Simulation summary

Task: estimate the r2SCAN result for half-Heusler TiFeSb.
Answer: N(EF) 0.40 per eV per atom

Task: estimate the r2SCAN result for Ce4N2Te2S (C2/m).
Answer: N(EF) 0.76 per eV per atom

Task: estimate the r2SCAN result for TaPt14Cu (P4/mmm).
Answer: N(EF) 1.13 per eV per atom

Q: What does r2SCAN give for ScTi2Sb (Cmcm)?
A: The N(EF) is 0.86 per eV per atom.

Task: estimate the r2SCAN result for Fe5Ni7 (C2/m).
Answer: N(EF) 0.64 per eV per atom

Task: estimate the r2SCAN result for Ti2CuZn5 (I4/mmm).
Answer: N(EF) 0.35 per eV per atom

Q: What does r2SCAN give for NdPtSn (P-62m)?
A: The N(EF) is 0.29 per eV per atom.

Task: estimate the r2SCAN result for Sc4AuAl3 (P4/mmm).
Answer: N(EF) 0.56 per eV per atom